Computed values

crystal  space group  case  method  result
cubic RuRhZnSn  F-43m  (1 1 0)-oriented surface, 4.4 Å film  HSE06 hybrid DFT  WF 4.7 eV
orthorhombic Sr2MgSb2  Cmc21  (1 1 0)-oriented surface, 9.2 Å film  DFT (PBEsol)  γ_surf 0.8 J/m²